Calculated properties

1. GaAlNSb [Cc], neutral vacant N site, 40-atom cell, from the pure elements: r²SCAN E_form 2.20 eV
2. CdZn2Te3 [Cmc21], Bi atom occupying a Te lattice site (next to 1 Cd and 3 Zn), 1 in 18: GGA-PBEsol theoretical width of the largest electronic gap close to EF 0.745 eV, theoretical E_LUMO − E_HOMO 0.000 eV